{"compound": "Ti2CuAl3", "space_group": "Cm", "system": "Zn substituting for Al (next to 4 Al, 2 Cu and 6 Ti), 16.7% Zn", "method": "GGA-PBE", "average DOS within approximately ±0.4 eV of the Fermi level [states/eV per atom]": 0.783}
{"compound": "MgZnCd3In3", "space_group": "No. 1", "method": "GGA-PBEsol", "average DOS within approximately ±0.4 eV of the Fermi level [states/eV per atom]": 0.363}
{"compound": "rock-salt TiC", "space_group": "Fm-3m", "method": "GGA-PBEsol", "average DOS within approximately ±0.4 eV of the Fermi level [states/eV per atom]": 0.159, "modulus of rigidity (Hill average) [GPa]": 191.2, "Young's modulus (Voigt–Reuss–Hill average) [GPa]": 463.6, "elastic stiffness constant C11 [GPa]": 554.5, "elastic stiffness constant C12 [GPa]": 125.6, "elastic stiffness constant C44 [GPa]": 177.1, "experiment": "shear modulus = 186 GPa (single crystal, 298 K, carbon-deficient, C/Ti 0.91), Young's modulus = 451 GPa (fcc), C11 = 524.5 GPa (single crystal, 298 K), C12 = 113 GPa (cubic, single crystal, 298 K), C44 = 180.9 GPa (single crystal, 298 K)"}
{"compound": "BeGeAs2", "space_group": "No. 160", "system": "Si_Ge center, 1 in 7", "method": "GGA-PBEsol", "average DOS within approximately ±0.4 eV of the Fermi level [states/eV per atom]": 0.073}
{"compound": "NbMoS4", "space_group": "No. 8", "system": "As_S center (site 1 of 4), 1 in 24", "method": "r2SCAN+D3(BJ)", "average DOS within approximately ±0.4 eV of the Fermi level [states/eV per atom]": 0.452}
{"compound": "HfZrN2", "space_group": "No. 123", "system": "C_N center (next to 2 Hf and 4 Zr), under +1% of biaxial strain in the (001) plane, 1 in 16", "method": "r²SCAN", "average DOS within approximately ±0.4 eV of the Fermi level [states/eV per atom]": 0.295}
{"compound": "Al4NAs2Sb", "space_group": "No. 25", "method": "r²SCAN", "average DOS within approximately ±0.4 eV of the Fermi level [states/eV per atom]": 0.058}
{"compound": "gamma-Ni", "method": "r²SCAN", "average DOS within approximately ±0.4 eV of the Fermi level [states/eV per atom]": 1.195, "electron spin polarization in an energy window around EF [%]": -74.14, "highest spin moment of any atom [Bohr magnetons]": 0.770, "experiment": "ordered moment = 0.6 μB (fcc, for Ni, 0 K, neutron diffraction)"}
{"compound": "LaRhGe3", "space_group": "No. 107", "system": "Ga_Ge center (4-fold site), 1 in 15", "method": "GGA-PBEsol", "average DOS within approximately ±0.4 eV of the Fermi level [states/eV per atom]": 0.319}
{"compound": "Li2CdPd", "space_group": "No. 225", "system": "Pd_Cd^0 center, 32-atom cell", "method": "r²SCAN", "average DOS within approximately ±0.4 eV of the Fermi level [states/eV per atom]": 0.293}
{"compound": "AgCu2Sn", "space_group": "No. 187", "method": "r²SCAN", "average DOS within approximately ±0.4 eV of the Fermi level [states/eV per atom]": 0.403}
{"compound": "Hf3TiAl2C2", "space_group": "No. 156", "method": "GGA-PBE", "average DOS within approximately ±0.4 eV of the Fermi level [states/eV per atom]": 0.344}
{"compound": "PdTa2TeS2Se3", "system": "sheet", "method": "GGA-PBE", "average DOS within approximately ±0.4 eV of the Fermi level [states/eV per atom]": 0.167, "mixing enthalpy ΔH_mix with respect to PdTa2S3Se3 and PdTa2Te3Se3 in the same 2D structure [meV/atom]": -3.256}
{"compound": "C15b MgCu4Sn", "system": "N_i^0 center, 24-atom cell", "method": "GGA-PBEsol", "average DOS within approximately ±0.4 eV of the Fermi level [states/eV per atom]": 0.237}
{"compound": "WTiO4", "space_group": "No. 14", "method": "PBEsol+U", "average DOS within approximately ±0.4 eV of the Fermi level [states/eV per atom]": 0.528}
{"compound": "TiPtSe2Te2", "system": "Bi_Te center (next to 3 Ti) in a sheet, 1 in 8", "method": "GGA-PBE", "average DOS within approximately ±0.4 eV of the Fermi level [states/eV per atom]": 0.385}
{"compound": "Ti2PBr", "space_group": "No. 187", "system": "Se_Br center, under +2% of biaxial strain in the (0001) plane (on the ordered crystal's own axes), 25% Se", "method": "GGA-PBE", "average DOS within approximately ±0.4 eV of the Fermi level [states/eV per atom]": 0.847}
{"compound": "CoAgAl2", "space_group": "No. 123", "method": "r²SCAN", "average DOS within approximately ±0.4 eV of the Fermi level [states/eV per atom]": 0.248, "electron spin polarization in an energy window around EF [%]": 12.99, "highest spin moment of any atom [Bohr magnetons]": 0.768}
{"compound": "TiIrO4", "space_group": "No. 65", "system": "V_O^0 center (next to 1 Ir and 2 Ti), 24-atom cell", "method": "PBEsol+U", "average DOS within approximately ±0.4 eV of the Fermi level [states/eV per atom]": 0.429}
{"compound": "pyrite-type PtSb2", "space_group": "No. 205", "system": "Bi_Sb center, 6.25% Bi", "method": "r²SCAN", "average DOS within approximately ±0.4 eV of the Fermi level [states/eV per atom]": 0.149}
{"compound": "TaNbN2", "space_group": "No. 25", "system": "C_N center (next to 4 Nb and 2 Ta), 25% C", "method": "LDA", "average DOS within approximately ±0.4 eV of the Fermi level [states/eV per atom]": 0.329}
{"compound": "PtTe2", "space_group": "P-3m1", "method": "PBE+D3(BJ)", "remark": "doubtful", "average DOS within approximately ±0.4 eV of the Fermi level [states/eV per atom]": 0.383}
{"compound": "Ti5NbC3N3", "space_group": "No. 8", "method": "r²SCAN", "average DOS within approximately ±0.4 eV of the Fermi level [states/eV per atom]": 0.318}
{"compound": "Ti6CN5", "space_group": "No. 2", "system": "V_N^0 center (site 3 of 3), 24-atom cell", "method": "GGA-PBEsol", "average DOS within approximately ±0.4 eV of the Fermi level [states/eV per atom]": 0.378}